a-InGaZnO4 (cooling rate 270 K/ps), Ga atom (bonded to 4 O; 3.42 Å from the defect) at an O vacancy holding one H (charge +1; as H on metal; the missing O was bonded to 2 In and 1 Ga; nearest metals Ga at 1.5 Å, In at 2.2 Å, In at 2.7 Å, Ga at 3.5 Å and Ga at 3.6 Å) / r²SCAN (remark: not checked against measurements; a learned potential made the glass; without the cell's charged background, about 0.2 eV higher per unit of positive charge; with the core hole its sign may differ) / Ga 1s XPS binding energy shift (initial-state approximation) referenced to the mean of all Ga sites in the defect-free film: 0.49 eV / initial-state ΔBE(Ga 1s) vs. the same atom without the defect: -0.17 eV